{"formula": "TiVPt6", "sg": "P4/mmm", "case": "nickel substitutional on platinum (next to 8 Pt and 4 V), 1 of 24 replaced", "xc": "MACE-MPA-0 (machine-learned potential)", "substitution energy [eV]": 0.42}